Computed values

Task: estimate the DFT-PBEsol result for CsNaZn2P2 (space group P-3m1).
Answer: formation energy per atom -0.41 eV per atom

Task: estimate the DFT (LDA) result for HIK₂Se (space group P2₁/m, monoclinic) (remark: doubtful: it includes the strain energy of another functional's geometry).
Answer: formation energy per atom -1.13 eV per atom